When MgSc4C2S (P-6m2) is calculated with hybrid DFT (HSE06) (remark: doubtful: it includes the strain energy of another functional's geometry), the E_form is -1.0 eV per atom.
When TiPtNiZn (I-4m2) is calculated with DFT (LDA) (remark: doubtful: the average over energy may be far from the value at the Fermi level itself, and can even change the other way), the DOS near EF (about ±0.2 eV) is 0.664 states/eV per atom.
We ran rev-vdW-DF2 on Rb2ZrCl4Br2(010) (C2/m) (t_film = 7.2 Å) (remark: doubtful: it includes the strain energy of another functional's geometry) and found that its surface energy σ is 0.1 J m⁻².
We ran DFT (LDA) on Mg3Cd2Zn3O8 (Pm) and found that its calculated largest eigenvalue gap in the neighborhood of the Fermi level is 0.666 eV and its calculated energy gap between occupied and unoccupied states is 0.666 eV.
When a neutral missing nickel atom in Ni2AlO4 (I41/amd) (calculated in a cell of 28 atoms) is calculated with PBEsol+DMFT, the largest persistent d-electron local moment in the paramagnet is 1.829 μ_B and the largest instantaneous d-shell magnetic moment is 1.872 μ_B.
When Ge3C2(110) (Imm2) (t_film = 8.1 Å) is calculated with hybrid DFT (HSE06), the calculated band gap is 0.5 eV.
We ran DFT-PBEsol on BeHg2ZnSeTe3 (Pm) and found that its Hill shear modulus is 20.44 GPa, its E_Hill is 53.82 GPa, its highest zone-center phonon frequency of the computed cell is 483.7 1/cm, its excess enthalpy over a mechanical mixture of Pmm2 Hg3ZnSeTe3 and Pmm2 Be3ZnSeTe3 is 14.07 meV atom⁻¹, its Hill-averaged Poisson ratio is 0.317 and its polycrystalline longitudinal sound velocity is 3.307 km s⁻¹.
When Ir3Rh(111) (Pm-3m) (t_film = 13.2 Å) is calculated with DFT (LDA) (remark: doubtful), the DOS near EF (about ±0.2 eV) is 1.163 states/eV per atom.
When triuranium silicide(101) (I4/mcm) (t_film = 9.7 Å) is calculated with HSE03, the DOS near EF (about ±0.2 eV) is 1.326 states/eV per atom.
We ran hybrid DFT (HSE06) on the (100) surface of PdAg8 (I4/mmm) (8.6 Å film) and found that its WF is 4.0 eV.
When ordered Zn0.375Cd0.625S (Cm) is calculated with BLYP, the electron effective mass is 0.15 m₀.
When ordered In0.5Al0.5Se(100) (I4/mcm) (t_film = 8.1 Å) is calculated with DFT (r2SCAN), the WF is 5.2 eV.
When Cu2NiSnO4 (P2/m) is calculated with PBE0, the calculated largest eigenvalue gap in the neighborhood of the Fermi level is 2.748 eV, the calculated energy gap between occupied and unoccupied states is 2.748 eV and the highest spin magnetic moment among all atomic sites is 1.715 μ_B.
We ran DFT-PBEsol on a chlorine substitutional on sulfur (next to 1 Mo and 2 W) in a sheet of WMoS2Te2 (1/12 substitution) (remark: doubtful) and found that its substitution energy E_sub is 1.1 eV.
We ran r2SCAN-L on the (100) surface of Ag2GaAl6 (C2/m) (12.7 Å film) and found that its WF is 4.0 eV.
When a (100) film of CuZn2Al (approximately 9 Å thick, indexed in the unit cell of the ordered structure) is calculated with MS-PBEl, the calculated band gap is 0.0 eV.
We ran PET-OMAD-S (machine-learned potential) on neutral antisite zinc on the molybdenum sublattice in MoRh2Zn (P4/mmm) (32-atom cell, μi = μi(pure element)) and found that its defect formation energy is 0.1 eV.
We ran MS1 on an iridium substitutional on copper in stannite CZGeSe (1/8 substitution) (remark: doubtful: it includes the strain energy of another functional's geometry) and found that its substitution energy E_sub is 2.6 eV.
We ran HSE12 on a neutral missing carbon atom (next to 1 Nb, 4 Ta and 1 Ti) in TiTa2NbC4 (P4/mmm) (calculated in a cell of 32 atoms) and found that its DOS near EF (about ±0.4 eV) is 0.249 states/eV per atom.
When neutral antisite scandium on the hafnium sublattice in Sc2HfTaC4 (P2/m) (calculated in a cell of 32 atoms) is calculated with OFR2, the DOS near EF (about ±0.4 eV) is 0.370 states/eV per atom.
When the (11-20) surface of Y2Ni2Te (P-6m2) (6.0 Å film) is calculated with r2SCAN+rVV10, the WF is 3.8 eV.
When the (10-10) surface of CoAuCu4Sn6 (P-3m1) (7.1 Å film) is calculated with DFT-PBEsol, the surface energy σ is 1.0 J m⁻².
When Cl substituting for O in Ba2IrZnO6 (Fm-3m) (1 in 18) is calculated with BEEF-vdW (remark: not the ground state; doubtful: it includes the strain energy of another functional's geometry), the substitution energy E_sub is 1.5 eV.
We ran DFT-PBEsol on Ba4O3 (P-43m) and found that its polycrystalline longitudinal sound velocity is 3.245 km s⁻¹, its polycrystalline transverse sound velocity is 1.498 km s⁻¹ and its θD from the mean sound velocity is 160.6 K.
We ran DFT-PBEsol on Nb2Co2GaSb (I-42d) (remark: without LO-TO splitting) and found that its top zone-centre optical mode is 296 1/cm.
We ran DFT-PBEsol on plutonium monoarsenide(110) (Fm-3m) (t_film = 12.2 Å) and found that its ⟨dNN⟩ is 2.832 angstrom, its extent of the slab's atomic coordinates along the surface normal is 10.09 angstrom and its minimum atomic pair distance r_min is 2.805 angstrom.
When LaRhNP(100) (P4/nmm) (t_film = 7.8 Å) is calculated with PET-MAD-S 1.6 (machine-learned potential), the surface energy σ is 1.4 J m⁻².
When the (11-20) surface of LaLuO3 (P3m1) (3.7 Å film) is calculated with SCAN, the EA is 1.4 eV.
We ran DFT (r2SCAN) on Fe substituting for Cu in GdAuCu4 (F-43m) (1 in 16) and found that its DOS near EF (about ±0.4 eV) is 0.458 states/eV per atom, its DOS spin polarization near EF is -9.60 %, its total spin moment ms of the cell is 32 μ_B and its highest spin magnetic moment among all atomic sites is 6.837 μ_B.
When Au substituting for In in MgAgCuIn (F-43m) (1 in 8) is calculated with hybrid DFT (HSE06) (remark: doubtful: it includes the strain energy of another functional's geometry), the substitution energy E_sub is -0.4 eV.
When a carbon substitutional on zinc in hexagonal zinc monoselenide (1/18 substitution) is calculated with hybrid DFT (HSE06), the calculated largest eigenvalue gap in the neighborhood of the Fermi level is 1.797 eV and the calculated energy gap between occupied and unoccupied states is 1.797 eV. In experiments on undoped ZnSe (wurtzite, P63mc), the band gap is 2.8 eV (0 K, direct).
When C16 Al2Cu(101) (t_film = 5.6 Å) is calculated with DFT-PBEsol, the surface energy σ is 1.3 J m⁻².